DFT results

HSE06-D3(BJ)//r2SCAN+rVV10 run on H-terminated InN(0001) apart from the reaction site, reaction Cl* → Cl(g) (desorption of a radical) at a surface In atom, 75% H coverage of the top-layer atoms, H bonded to a neighbouring In, lateral cell area 1.30 nm² (remark: not checked against measurements) finished: desorption energy, ΔE_des = 3.80 eV